Simulation summary

| crystal | space group | system | functional | r2SCAN-calculated energy of nondissociative adsorption of H2O [eV] |
|---|---|---|---|---|
| Zr2Te (001) surface | #12 | - | r2SCAN meta-GGA | -0.77 |
| Cu12As4S13 tennantite (110) surface | - | - | r2SCAN meta-GGA | -0.53 |
| InPtMg (101) surface | #62 | - | r2SCAN meta-GGA | -0.80 |
| Ti8C3N2 (20-1) surface | #12 | - | r2SCAN meta-GGA | -0.95 |
| CoTiB3 (010) surface | #63 | - | r2SCAN meta-GGA | -0.68 |
| Mn5B6 | Cmmm | (131) surface | r2SCAN meta-GGA | -0.68 |
| Er3As2Te (10-12) surface | #164 | - | r2SCAN meta-GGA | -0.94 |
| VRu2Ge (110) surface | #225 | - | r2SCAN meta-GGA | -0.81 |
| Be5Co3 (110) surface | #229 | - | r2SCAN meta-GGA | -0.71 |
| NiFe7 (100) surface | #229 | - | r2SCAN meta-GGA | -0.59 |
| Rh4Hf3Si4 (121) surface | #71 | - | r2SCAN meta-GGA | -1.11 |
| VAlO4 (01-1) surface | #2 | - | r2SCAN meta-GGA | -1.62 |